First-principles data

When the band of the Mo-Cl stretch of Cl bonded to Mo (one mode per cell) at the reacting site after the step O-MoCl4* + AlEt3 → O-MoEtCl3* + AlEt2Cl (earlier: MoCl5 binds at O-H and loses Cl as HCl) on hydroxylated α-cristobalite SiO2(101) (single silanols, 4.9 OH/nm²) (1.6 nm² supercell) is calculated with PBEsol (remark: such values missed their lab check in r2SCAN+rVV10; another conformer than in r2SCAN+rVV10; the product may have lower forms; less sure, as it couples to atoms that were held), the ν̃_harm is 412 1/cm.